DFT results

The reaction N-H* + Hf(OiPr)4 → N-Hf(OiPr)3* + iPrOH (Hf(OiPr)4 = tetraisopropoxohafnium) at a full inhibitor layer of acetic acid (bound by AcOH + NH2* → C2H3O2* + NH3; 4.3 per nm²), less one molecule per cell, on amorphous Si3N4 film surface with NH2 and NH site densities of 4.3 and 4.3 nm⁻², respectively (A = 1.16 nm², P = 10 Pa) was studied in transition-state theory on ωB97M-V//r2SCAN+rVV10 (remark: not checked against measurements; crowded by its periodic images; its edge-sharing tetrahedra may be unusually reactive; one patch of a glass that a learned potential made; the slab has a lower form; with estimated vibrations), where its log10 of the site-normalised net rate (s⁻¹) at 150 °C, parallel reactions not considered equals -0.7, its log10 of the site-normalised net rate (s⁻¹) at 250 °C, parallel reactions not considered equals -1.8 and its log10 of the site-normalised net rate (s⁻¹) at 350 °C, parallel reactions not considered equals -2.5.

CH3CHOH(ads) → CH3CHO(ads) + H(ads) on the W(110) surface was studied in RPBE//rev-vdW-DF2, where its activation energy (Ea) relative to the adsorbed reactant state equals 0.63 eV.

H in place of O at the 180° domain wall on (010) in polar orthorhombic (Pca21) Hf0.5Zr0.5O2 (with the tetragonal pattern reversed and the polar layers in register, which is locally Pbca, cations ordered in planes that alternate along c, charge +1, defect at (0.25, 0.75, 0.25) of the non-polar parent's cell, 3-fold O site, one defect per 53 Å² of wall, wall moving with oxygen crossing the cation plane) was studied in PBEsol on r2SCAN+rVV10 geometries (remark: not checked against measurements), where its domain-wall motion barrier without the defect, for the same wall area equals 0.729 eV.

Within HSE06 (partly with r2SCAN force constants) + T-matrix and Boltzmann transport, Cd at a substitutional site (Cd_C) in cubic diamond (carbon) (q = -2, n_def = 1 × 10²⁰ cm⁻³, no scattering by free carriers) (remark: the same calculation in r2SCAN missed its lab check on dopants that give free carriers; from a small supercell, whose images affect the defect strongly) is found to have a lattice thermal conductivity at 300 K with defect scattering from the mass difference only of 574 W/m·K and a LTC at 300 K with the defect modelled solely by changes in interatomic force constants of 925 W/m·K.

Bi on In's site in zinc-blende InAs (F-43m) was studied in r2SCAN+rVV10 (remark: a lower state may be missing), where its number of unpaired spins in charge state +2 equals 0.0, its number of unpaired spins in charge state +1 equals 1 and its Bi local moment for q = +1 (PAW sphere) equals 0.00 μ_B.

Within r2SCAN, fluorine incorporated in place of oxygen in an amorphous oxide of In, Ga and Zn in the atomic ratio 4:1:1 (Fermi level at the conduction-band minimum, relative to ½F2 and ½O2) (remark: a learned potential made the glass; not checked against measurements; the sites that gave a value needn't be typical; some sites trap no further electrons; some of its traps are shallow in r2SCAN, and may ionise in a larger cell) is found to have a formation energy standard deviation among defect sites, charge -1 of 0.73 eV.

near-interface H interstitial in the m-ZrO2(001)/a-SiO2 stack (4.7 Å into the monoclinic ZrO2 from interface 1, bonded to 1 O at charge +1, bonded to 3 Zr at charge -1, Fermi level at the VBM of monoclinic ZrO2, against H2 molecules) was studied in HSE06 (remark: one site in one model; not checked against measurements), where its E^f (q = +1) equals -2.72 eV and its E^f (q = -1) equals 5.23 eV.

The etch step F(g) → F (on its neighbour Si), with the surface's Si-Si parted (the first reaction of F• near the Si-Si back bond of (*Si)2SiF2; once the site has reacted with 1 F2) on Si(100)-(2×1) surface with every surface dimer terminated by one F per atom (in-plane supercell area: 1.18 nm2) was studied in r2SCAN+rVV10 (remark: this method missed its lab check on barriers; another bond may react more easily; no saddle was found; semilocal DFT tends to lower or remove radicals' barriers), where its Ea from the initial state of the path equals 0.00 eV.

wurtzite GaN with B on 4.17% of the cation sites ((0001) film at 0% biaxial strain, one quasi-random Ga46B2N48 cell, uniform polarization reversal through the layered hexagonal structure) was studied in PBEsol (remark: not checked against measurements), where its polarization reversal barrier equals 517.1 meV per formula unit and its energy of the switched state referenced to the as-built state, dopants staying on the same sites equals 0.0 meV per formula unit.

Within r2SCAN with half a core hole, an O atom (neighbours Ga at 1.86 Å (which has 5 O), Zn at 2.13 Å (5 O), In at 2.23 Å (6 O), In at 2.34 Å (6 O)) in amorphous InGaZnO4 (quenched structure 6, no defects, broadening of 1 eV, energy axis shifted so the ZnO peak matches experiment) (remark: not checked against measurements; a learned potential made the glass) is found to have an O K-edge absorption intensity at the top of peak 1 of 3 (as a cross section) of 1.25 Mb, a σ_peak (O K-edge, 2nd of 3 peaks) of 0.70 Mb and a photoabsorption cross-section σ at the 3rd of 3 O K-edge peaks of 0.54 Mb.

Within r2SCAN+rVV10, a metal-ferroelectric-metal stack of (111)-oriented Pca2_1 Hf0.5Zr0.5O2 and Pt(111) electrodes at zero bias (6 cation planes thick, ordered alloy, fcc Pt strained to fit the film, abrupt single-domain model, polarization counted from cubic fluorite, polarized from bottom to top, with one O vacancy just under cation plane 2 from the bottom (by its place in the cubic fluorite), on a site that is threefold in the bulk, one per 45 Å², neutral cell, planes counted from the interface that the polarization points away from) (remark: not checked against measurements; an electrode reconstructed; the defect is spread over several sites) is found to have a DOS(EF) of cation plane 1 of 0.049 per eV per cation, a DOS(EF) of cation plane 2 of 0.0024 per eV per cation, a DOS(EF) of cation plane 3 of 9.9e-05 per eV per cation, a DOS(EF) of cation plane 4 of 0.00016 per eV per cation, a DOS(EF) of cation plane 5 of 0.0029 per eV per cation and a DOS(EF) of cation plane 6 of 0.044 per eV per cation.

the Cl_Ti substitutional defect at the (011) twin boundary in C54-type TiSi2 (boundary solute density of one atom per 1.13 nm², a, b and c assigned from shortest to longest axis) was studied in RPBE (remark: not checked against measurements; the solute relaxes over 1 Å off that site), where its lowest segregation energy, referenced to a substitutional site in bulk TiSi2 (negative values favour segregation) equals -1.18 eV.

the intrinsic stacking fault on (111) in a random zinc-blende Zn0.75Cd0.25Se alloy (without segregation) was studied in r2SCAN (remark: this method missed its lab check), where its stacking-fault energy γSF equals 11.4 mJ/m².

the gas-phase dissociative ionization e⁻ + AlCl(NMe2) → Al(NMe2)⁺ + Cl + 2 e⁻ was studied in PBE0-D3(BJ)//ωB97X-D3(BJ) (remark: not checked against measurements), where its thermodynamic threshold energy at 0 K equals 11.13 eV.

The etch step (*Si)Si(OH)3 + H2O(g) + H2O(g) → *SiH + H2O(g) + Si(OH)4(g) (H2O breaking the last Si-Si back bond, with a second H2O as the proton's relay; once the site has reacted with 2 H2O) on (2×1)-reconstructed Si0.5Ge0.5(100) surface with each dimer atom terminated by one hydrogen atom (cleaving the 2.36 Å bond of the Si initially bound to O (1.63, 1.64, 1.65 Å) and a second Si (2.36 Å), 1.22 nm² slab cell) was studied in HSE06-D3(BJ)//r2SCAN+rVV10 (remark: not checked against measurements; may include the relief of strain in an etched pit; one random arrangement of the alloy), where its ΔE (separated reactants → separated products) equals -0.92 eV, its energy of the adsorbed products relative to the separated reactants equals -1.71 eV and its energy cost of releasing both volatile products from the surface into the gas phase equals 0.78 eV.

the elementary step Si2H6* + Br* ⟶ SiH3SiH2* + HBr* on Br-precovered Mo(110) at 5.3 Br per nm² (periodic surface cell of 1.12 square nanometres) was studied in RPBE//rev-vdW-DF2 (remark: not checked against measurements; an adsorbed state may be short-lived; only a state on top of the layer, and a chemisorbed one may have been missed; it may split as it lands; the layer rearranges into a higher form than its reference, and a lower one may exist), where its reaction energy E_rxn, non-interacting separate adsorbates equals 0.42 eV.